DFT results

Formula	Symmetry	Functional	Mean atomic volume [Å³/atom]
Hf₅Nb₃	Im3̄m, No. 229	DFT (r2SCAN)	20.8